Calculated properties

compound; symmetry; system; method; remark; result
Cl1 Fe1 O5; C2/c; -; r2SCAN+U+rVV10; -; magnetic moment 0.0 μB/atom
TmAgSe2; P212121; -; r2SCAN; 4f moments left out; magnetic moment 0.0 μB/atom
NiIrGe2; Pmn21; (101) surface; r2SCAN; -; adsorption energy of H by r2SCAN -0.45 eV
La3 O1 Sc1; Pm-3m; -; r2SCAN+rVV10; -; magnetic moment 0.0 μB/atom
Y4V3SiO16; P-4m2; -; r2SCAN+U; the magnetic order is undecided; magnetic moment 0.0 μB/atom
Mg3Zn5Pt4O16; Cm; -; r2SCAN; -; bulk modulus 165 GPa
AlMo3Si2ON8H3; Cm; -; r2SCAN+rVV10; -; formation energy -1.1 eV/atom
Cs2TeBr2F4; P-1; -; r2SCAN; -; bulk modulus 10 GPa
(10-11)-oriented Cd1 S3 Se1 Zn3 surface; R3m; -; r2SCAN; -; surface energy 0.6 J/m2
Ga1 Ge2 Si15 Te2; C2/m; -; HSE06; -; calculated band gap 0.9 eV
C2 Ge1 Lu4; R-3m; -; r2SCAN+D4; the magnetic order is undecided; "largest atomic moment 0.02 μB; magnetisation 0.04 T; size of the spin polarisation at Fermi level 12 %"
CuRu3O12; R3c; -; r2SCAN+U; -; "density 3.12 g/cm³; energy above competing phases 63 meV/atom"